Simulation summary

* cobalt (0001) surface [P6/mmm], 11.2 Å film: optPBE-vdW magnetic moment 1.7 μB per atom
* MnFe4 [R-3m], (0001) surface, 12.1 Å film: optPBE-vdW magnetic moment 1.9 μB per atom
* UMn₄P₂ (100) surface [P4₂/mnm], 3.5 Å film: r²SCAN magnetic moment 2.7 μB per atom
* lanthanum orthoferrite (11-20) surface [R-3c], 5.4 Å film: LDA+SOC magnetic moment 0.7 μB per atom
* Ba₂NiF₆ [P-3m1]: rev-vdW-DF2+SOC magnetic moment 0.2 μB per atom
* HfVS2Se2 [Pm], sheet, 1 layer: HSE06+D3(BJ) (remark: doubtful: the cells may be in different spin or electronic states, so their differences needn't come from the stated change) magnetic moment 0.2 μB per atom
* K₂AuCoO₄ (010) surface [Amm2], 8.8 Å film: HISS magnetic moment 0.2 μB per atom
* BaMnWO₆ (11-20) surface [P312], 5.1 Å film: r²SCAN magnetic moment 0.3 μB per atom